DFT results

formula, symmetry, theory, energy of formation [eV per atom]
tetragonal Cs5AuO2S, No. 123, MACE-MPA-0 (machine-learned potential), -1.0
tetragonal MgNiGa, No. 107, DFT (PBEsol), -0.3